DFT results

clean Cu(111), reaction C2H2N3* + H2O → triazole + OH* at a full inhibitor layer of 1,2,4-triazole (bound by triazole → C2H2N3* + ½ H2; 5.4 per nm²), A = 1.48 nm² per cell / r2SCAN+rVV10 (remark: this method missed its lab check on layers' densities and losses; from a constrained structure, not a true saddle) / transition-state energy (relative to the separated reactants): -0.04 eV
clean Ru(0001), reaction C6H18NSi2* + H2 → SiMe3(NHSiMe3) + H* at a full inhibitor layer of hexamethyldisilazane (bound by SiMe3(NHSiMe3) → Si2C6H18N* + ½ H2; 1.9 per nm²), A = 1.57 nm² per cell / RPBE//r2SCAN+rVV10 (remark: r2SCAN+rVV10 missed its lab check on layers' densities and losses; a barrierless path may exist; a higher saddle may lie on the way) / transition-state energy (relative to the separated reactants): 0.32 eV / largest barrier from a minimum on the path itself: 1.02 eV
amorphous HfO2 with 6.7 OH per nm², reaction O-H* + Hf(NMe2)4 → O-Hf(NMe2)3* + HNMe2 (Hf(NMe2)4 = tetrakis(dimethylamido)hafnium) at a full inhibitor layer of FC6H4NH2 (bound by FC6H4NH2 + OH* → C6H5NF* + H2O; 3.3 per nm²), less one molecule per cell,, 1.19 nm² cell / optB88-vdW//r2SCAN+rVV10 (remark: not checked against measurements; one patch of a glass that a learned potential made) / transition-state energy (relative to the separated reactants): -0.70 eV / activation barrier (from the adsorbed state): 0.72 eV / shift of the transition-state energy by the inhibitor (inhibited less uninhibited surface, each at its best site): 1.32 eV / reaction energy (from the separated reactants to the adsorbed products): -1.69 eV / reaction energy (from the separated reactants to the separated products): -1.43 eV
bare (100) face of TiN, reaction [C11H19O2]* + Ru(EtCp)2 → EtCp* + [C11H19O2]Ru(EtCp)* (Ru(EtCp)2 = bis(ethylcyclopentadienyl)ruthenium) at a full inhibitor layer of 2,2,6,6-tetramethyl-3,5-heptanedione (enol) (bound by Hthd → C11H19O2* + ½ H2; 1.7 per nm²), less one molecule per cell,, A = 1.78 nm² per cell / optB88-vdW//r2SCAN+rVV10 (remark: not checked against measurements; from a constrained structure, not a true saddle; its electronic state is in doubt) / transition-state energy (relative to the separated reactants): 3.98 eV / activation barrier (from the adsorbed state): 5.54 eV
a-SiO2 slab with 4.1 surface OH per nm², reaction O-[C3H9Si]* + NiCp2 → O-Ni(C5H5)* + [C3H9Si]C5H5 (NiCp2 = bis(cyclopentadienyl)nickel) at a full inhibitor layer of (dimethylamino)trimethylsilane (bound by SiMe3(NMe2) + H* → SiC3H9* + C2H7N; 2.8 per nm²), A = 1.45 nm² per cell / r2SCAN+rVV10 (remark: not checked against measurements; one patch of a glass that a learned potential made; the slab has a lower form) / transition-state energy (relative to the separated reactants): 2.73 eV / activation barrier (from the adsorbed state): 3.28 eV / reaction energy (from the separated reactants to the separated products): 1.83 eV
clean W(110), reaction [C5H14NSi]* + ZrCp(NMe2)3 → NMe2* + [C5H14NSi]Zr(C5H5)(NMe2)2* (ZrCp(NMe2)3 = (cyclopentadienyl)tris(dimethylamido)zirconium) at a full inhibitor layer of (dimethylamino)trimethylsilane (bound by SiMe3(NMe2) → SiC5H14N* + ½ H2; 2.0 per nm²), A = 1.48 nm² per cell / r2SCAN+rVV10 (remark: not checked against measurements; from a constrained structure, not a true saddle) / transition-state energy (relative to the separated reactants): 2.35 eV / activation barrier (from the adsorbed state): 3.12 eV
distorted bare cubic TaN(100) surface, reaction Hf(NMe2)4 → C8H23HfN4* + H* (by C-H scission, on the surface's metal atoms; Hf(NMe2)4 = tetrakis(dimethylamido)hafnium) at a full inhibitor layer of 3-hexyne (bound by hexyne → C6H9* + ½ H2; 3.2 per nm²), less one molecule per cell,, A = 1.54 nm² per cell / optB88-vdW//r2SCAN+rVV10 (remark: not checked against measurements; an unconfirmed saddle; its electronic state is in doubt; the ideal slab's distortion is peculiar to this cell) / transition-state energy (relative to the separated reactants): -0.17 eV / activation barrier (from the adsorbed state): 1.07 eV / shift of the transition-state energy by the inhibitor (inhibited less uninhibited surface, each at its best site): 2.79 eV
bare NiAl(110), reaction Ru(dmbd)(CO)3 → Ru(dmbd)(CO)2* + CO* (Ru(dmbd)(CO)3 = tricarbonyl(2,3-dimethylbutadiene)ruthenium), 0.92 nm² cell / optB88-vdW//r2SCAN+rVV10 (remark: r2SCAN+rVV10 missed its lab check on barriers; a higher saddle may lie on the way) / transition-state energy (relative to the separated reactants): -1.16 eV
bare Co(0001), reaction CoCp2 → Co(C5H5)* + C5H5* (CoCp2 = bis(cyclopentadienyl)cobalt) at a full inhibitor layer of acetic acid (bound by AcOH → C2H3O2* + ½ H2; 6.8 per nm²), 1.47 nm² cell / rev-vdW-DF2//r2SCAN+rVV10 (remark: not checked against measurements; a structure isn't fully relaxed; a surface atom is drawn up, over an unknown barrier; from a constrained structure, not a true saddle) / transition-state energy (relative to the separated reactants): 4.22 eV / shift of the transition-state energy by the inhibitor (inhibited less uninhibited surface, each at its best site): 5.08 eV
clean Mo(110), reaction MoCl5 → MoCl4* + Cl* at a full inhibitor layer of butyltrihydroxysilane (bound by Si(nBu)(OH)3 → SiC4H11O3* + ½ H2; 5.2 per nm²), less one molecule per cell,, A = 1.54 nm² per cell / r2SCAN+rVV10 (remark: not checked against measurements; the reference layer relaxed to a lower form; the top is only an upper limit; the top may be a constrained point on the way into the layer) / transition-state energy (relative to the separated reactants): -0.87 eV